DFT results

(NH$_{4}$)$_{2}$PuCl$_{6}$ (Fm$\bar{3}$m) was studied in r2SCAN+rVV10, where its E above hull equals 1 meV atom⁻¹, its crystal binding energy relative to isolated atoms equals 3.47 eV/atom, its volumetric mass density equals 3.14 g/cm³ and its formation energy with SOC equals -1.149 eV/atom.